Computed values

| crystal | space group | case | functional | remark | surface energy per unit area [J m-2] |
|---|---|---|---|---|---|
| Nb2S | C2/m | (100) surface, 13.6 Å film | DFT (PBEsol) | - | 1.17 |
| AlNi₃ (001) | Pmmn | d_slab = 12.8 Å | DFT-LDA | doubtful: it includes the strain energy of another functional's geometry | 2.39 |